DFT results

Pd$_{5}$PtSn$_{8}$ (No. 10) was studied in MACE-MPA-0 (machine-learned potential), where its formation enthalpy equals -0.45 eV/atom.
SrCaU$_{2}$O$_{8}$ (No. 10) was studied in r2SCAN meta-GGA, where its formation enthalpy equals -3.46 eV/atom.
Within HSE06 hybrid DFT, TaIrCuNi$_{3}$ (No. 160) is found to have a formation enthalpy of -0.17 eV/atom.
Within PET-OMat-S (machine-learned potential), PtGeSb (No. 14) is found to have a formation enthalpy of -0.43 eV/atom.
Within r2SCAN meta-GGA, Na$_{2}$GaAlO$_{4}$ (No. 82) is found to have a formation enthalpy of -2.47 eV/atom.
Within HSE06 hybrid DFT, Pd$_{2}$NiSn$_{4}$ (No. 166) (remark: doubtful: it includes the strain energy of another functional's geometry) is found to have a formation enthalpy of -0.42 eV/atom.
Within vdW-DF3-opt1, Cs2AgPbCl6 (Fm-3m) is found to have a formation enthalpy of -1.52 eV/atom.
Within DFT-LDA, Cr$_{3}$Mn$_{4}$ (No. 139) (remark: doubtful: it includes the strain energy of another functional's geometry) is found to have a formation enthalpy of 0.06 eV/atom.